First-principles data

MgAg2Zn (Fm-3m)
functional: PET-OMAD-S (machine-learned potential)
incompressibility: 86 GPa

brucite MgH2O2 (P-3m1), +2% biaxial strain in the (0001) plane
functional: PBE+D3(BJ)
incompressibility: 50 GPa
experiment: unstrained MgH2O2 (brucite, P-3m1): bulk modulus 42 GPa